ScZrHg2B3 in P-3m1
functional: r2SCAN
formation energy: -0.70 eV per atom

FeNiAs2 in Pmc21, No. 26, spin polarisation off
functional: r2SCAN
formation energy: -0.11 eV per atom

HfPd2Zn2 in I4/mmm
functional: PBEsol
formation energy: -0.56 eV per atom

α-PbO2-type tin dioxide, spin polarisation off
functional: r2SCAN+rVV10
formation energy: -1.93 eV per atom
experimental value: SnO2 (P42/mnm): formation enthalpy -577.6 kJ/mol (298 K)

BaLa11 in P-3m1, No. 164
functional: r2SCAN+rVV10
formation energy: 0.02 eV per atom

PbBi5O7(NO3)4F in P1, No. 1
functional: optB86b-vdW
formation energy: -0.95 eV per atom

orthorhombic Y2W3O12 in Pbcn
functional: r2SCAN+U
formation energy: -2.79 eV per atom
experimental value: formation enthalpy -4740 kJ/mol, or -2.89 eV/atom

RbCa8Ga9Ta2WSi6O42 in C2, No. 5
functional: PBEsol
formation energy: -2.64 eV per atom

KLi2AgP2O7 in P21, No. 4
functional: r2SCAN+rVV10
formation energy: -2.26 eV per atom

Bi2Ni5Co4S8 in C2/m, No. 12
functional: r2SCAN+rVV10
formation energy: -0.36 eV per atom

Li3La3Ni2Ge in P-62m, No. 189
functional: r2SCAN
formation energy: -0.31 eV per atom

Ti6N7 in Cm, No. 8
functional: r2SCAN
formation energy: -1.80 eV per atom

Cu3MgGaGeO6 in C2, No. 5
functional: r2SCAN
formation energy: -1.61 eV per atom

Zr4Hg4C3 in P-3m1
functional: r2SCAN
formation energy: -0.64 eV per atom

Sc4HfN5 in Immm, No. 71
functional: r2SCAN
formation energy: -2.19 eV per atom

HfOTe in P4/nmm, No. 129
functional: r2SCAN
formation energy: -2.35 eV per atom

Sc3ZrP4 in Pm-3m
functional: r2SCAN+rVV10
formation energy: -1.69 eV per atom

CsSbO3 in R-3, No. 148
functional: r2SCAN+rVV10
formation energy: -1.76 eV per atom

orthorhombic bismuth selenide
functional: r2SCAN+rVV10
formation energy: -0.43 eV per atom
experimental value: Bi2Se3 (R-3m): formation enthalpy -145.5 kJ/mol (298.15 K, selected average of experimental determinations)

Y3PdAu in R3, No. 146
functional: r2SCAN
formation energy: -0.74 eV per atom

bixbyite-type bismuth oxide
functional: r2SCAN+rVV10
formation energy: -1.23 eV per atom
experimental value: Bi2O3 (monoclinic, P21/c): formation enthalpy -574 kJ/mol (298 K)

Co2SbTe2Se in P21/c, No. 14
functional: r2SCAN
formation energy: -0.20 eV per atom

RuSbI in P213, No. 198
functional: r2SCAN+rVV10
formation energy: -0.08 eV per atom

K4Ba(CN2)2S in I4/mmm
functional: r2SCAN
formation energy: -0.78 eV per atom